Simulation summary

amorphous oxide of In and Zn in the atomic ratio 5:1, In atom (bonded to 5 O; to 6 O without the defect; 2.61 Å from the defect) at an O vacancy (charge 0; the missing O was bonded to 3 In and 1 Zn; nearest metals In at 1.8 Å, Zn at 2.4 Å, In at 2.6 Å, In at 2.7 Å and In at 3.0 Å) by HSE06 on r2SCAN geometries (remark: such values missed their lab check, which had only other elements; a learned potential made the glass; it may ionize in a larger cell) → quadrupole coupling C_Q of ¹¹⁵In 154 MHz
am-InGaZnO₄, In atom (bonded to 5 O; to 6 O without the defect; 2.19 Å from the defect) at an O vacancy (charge 0; the missing O was bonded to 2 In and 1 Zn; nearest metals Zn at 1.7 Å, In at 1.8 Å, In at 2.2 Å, Zn at 2.7 Å and Zn at 3.1 Å) by DFT (r2SCAN) (remark: such values missed their lab check, which had only other elements; a learned potential made the glass) → quadrupole coupling C_Q of ¹¹⁵In -217 MHz, field-gradient asymmetry η 0.51
amorphous oxide of In and Zn in the atomic ratio 1:1, In atom (bonded to 6 O; 3.90 Å from the defect) at interstitial H (charge -1; as H on metal; nearest metals In at 1.8 Å, Zn at 2.3 Å, Zn at 2.7 Å, Zn at 2.9 Å and Zn at 3.0 Å) by HSE06 on r2SCAN geometries (remark: such values missed their lab check, which had only other elements; a learned potential made the glass; usually not the lowest form at this charge; includes a lasting rearrangement of the glass) → quadrupole coupling C_Q of ¹¹⁵In -372 MHz
amorphous indium gallium zinc oxide with an atomic ratio of In:Ga:Zn = 5:1:3, In atom (bonded to 6 O; to 5 O without the defect; 3.57 Å from the defect) at interstitial H (charge -1; as H on metal; nearest metals Zn at 1.7 Å, In at 1.7 Å, Zn at 2.5 Å, In at 3.1 Å and In at 3.3 Å) by DFT (r2SCAN) (remark: such values missed their lab check, which had only other elements; a learned potential made the glass; usually not the lowest form at this charge) → quadrupole coupling C_Q of ¹¹⁵In -260 MHz, field-gradient asymmetry η 0.87